First-principles data

Task: estimate the DFT-r2SCAN result for VRuP in Pnma.
Answer: transport spin polarization (negative if minority spins dominate) 0.0 %, min. plasma freq. over all directions 1.21 eV, max. eigenvalue of the ω$_p$ tensor 1.37 eV, ρλ product 56.9 10⁻¹⁶ Ω m², ρ × λ (best axis) 51.4 10⁻¹⁶ Ω m² and resistivity–mean free path product along the least favorable axis 65.7 10⁻¹⁶ Ω m²